Computed values

At the r2SCAN meta-GGA level, tetragonal BaAlAu2Zn in I-4m2 shows a density of 8.984 g/cm³, a mean distance to the nearest neighbour of 2.794 Å, a lattice constant a of 4.467 Å, a lattice constant c of 11.55 Å and a mean distance from the Al site to its 4 nearest neighbours of 2.615 Å.
According to r2SCAN meta-GGA, orthorhombic NbPt2 in Cmcm has a density of 16.51 g/cm³, a mean distance to the nearest neighbour of 2.726 Å, a lattice constant a of 8.428 Å, a lattice constant b of 4.823 Å, a lattice constant c of 4.781 Å and a mean distance from the Nb site to its 10 nearest neighbours of 2.785 Å.
According to r2SCAN meta-GGA, SrPtAs in P-6m2 has a density of 8.365 g/cm³, a mean distance to the nearest neighbour of 2.755 Å, a lattice constant a of 4.268 Å, a lattice constant c of 4.500 Å and a shortest distance from Pt to another atom of 2.464 Å.
According to r2SCAN meta-GGA, tetragonal CsLiCdSe2 in I-4m2 has a density of 4.725 g/cm³, a mean distance to the nearest neighbour of 2.901 Å, a lattice constant a of 4.407 Å, a lattice constant c of 14.85 Å and a mean distance from the Se site to its 4 nearest neighbours of 2.672 Å.
At the DFT (PBEsol) level, monoclinic Sb3AlNAs3 in Cm shows a density of 5.454 g/cm³, a mean distance to the nearest neighbour of 2.350 Å, a lattice constant a of 15.40 Å, a lattice constant b of 3.860 Å, a lattice constant c of 6.463 Å and a β of the conventional cell of 90.59 °.
According to r2SCAN meta-GGA, tetragonal LaFe2SiP in I4mm has a density of 6.488 g/cm³, a mean distance to the nearest neighbour of 2.400 Å, a lattice constant a of 3.931 Å, a lattice constant c of 10.26 Å and a mean distance from the La site to its 18 nearest neighbours of 3.246 Å.
According to DFT (PBEsol), monoclinic Ca3S2BrCl in Cm has a density of 2.671 g/cm³, a mean distance to the nearest neighbour of 2.780 Å, a lattice constant a of 13.36 Å, a lattice constant b of 3.968 Å, a lattice constant c of 7.160 Å and a β of the conventional cell of 100.9 °.
According to r2SCAN meta-GGA, V3InC2 in P63/mmc has a density of 6.865 g/cm³, a mean distance to the nearest neighbour of 2.166 Å, a lattice constant a of 2.977 Å, a lattice constant c of 18.38 Å and a mean distance from the In site to its 12 nearest neighbours of 2.947 Å.
According to r2SCAN meta-GGA, Ti2MoNi in P4/mmm has a density of 7.114 g/cm³, a mean distance to the nearest neighbour of 2.664 Å, a lattice constant a of 3.115 Å, a lattice constant c of 6.023 Å and a mean distance from the Ni site to its 14 nearest neighbours of 2.840 Å.
At the r2SCAN meta-GGA level, cubic HfFeIrZn in F-43m shows a density of 13.54 g/cm³, a mean distance to the nearest neighbour of 2.696 Å, a lattice constant a of 6.225 Å and a mean distance from the Hf site to its 8 nearest neighbours of 2.696 Å.
According to r2SCAN meta-GGA, cubic CaCu4Cd in F-43m has a density of 7.313 g/cm³, a mean distance to the nearest neighbour of 2.672 Å, a lattice constant a of 7.175 Å and a mean distance from the Cd site to its 16 nearest neighbours of 3.006 Å.
According to r2SCAN meta-GGA, tetragonal Hf2CuH2 in I4/mmm has a density of 11.76 g/cm³, a mean distance to the nearest neighbour of 2.205 Å, a lattice constant a of 3.199 Å, a lattice constant c of 11.65 Å and a mean distance from the Cu site to its 20 nearest neighbours of 3.081 Å.
At the r2SCAN meta-GGA level, CdInGaSnAs4 in I-4 shows a density of 5.526 g/cm³, a mean distance to the nearest neighbour of 2.534 Å, a lattice constant a of 6.011 Å, a lattice constant c of 11.90 Å, a mean distance from In to its 4 nearest neighbours of 2.656 Å and a mean distance from Ga to its 4 nearest neighbours of 2.472 Å.
At the r2SCAN meta-GGA level, hexagonal Mn3Pt in P6_3/mmc (remark: doubtful: a missing or small moment may come from starting with too little spin, or none) shows a density of 12.83 g/cm³, a mean distance to the nearest neighbour of 2.399 Å, a lattice constant a of 5.177 Å, a lattice constant c of 4.014 Å and a mean distance from the Pt site to its 12 nearest neighbours of 2.592 Å.
At the HSE06 hybrid DFT level, tetragonal CuMg2AlS4 in I-4 shows a density of 2.690 g/cm³, a mean distance to the nearest neighbour of 2.321 Å, a lattice constant a of 5.492 Å, a lattice constant c of 10.94 Å and a mean distance from the Mg site to its 4 nearest neighbours of 2.446 Å.
According to r2SCAN meta-GGA, rhombohedral Zr2N in R-3m has a density of 6.638 g/cm³, a mean distance to the nearest neighbour of 2.262 Å, a lattice constant a of 3.283 Å, a lattice constant c of 15.80 Å and a mean distance from the Zr site to its 3 nearest neighbours of 2.262 Å.